DFT results

Compound	Symmetry	System	Theory	Result
C6H8N2O2	P2_1/c	at 8 gigapascals	r²SCAN+D3(BJ)	lowest optical phonon at the zone centre (negative if imaginary) 87.30 cm⁻¹
Pu2SOH2	P-4m2	-	HSE12s	largest spin moment on one atom 4.395 μB
Lu5Se4S	I4/mmm	-	DFT (r2SCAN)	energy of formation -1.84 eV per atom
Bi2YInO6	Pc	-	DFT (r2SCAN)	shortest distance from In to its first shell of neighbours 2.157 Å; longest distance from In to its first shell of neighbours 2.274 Å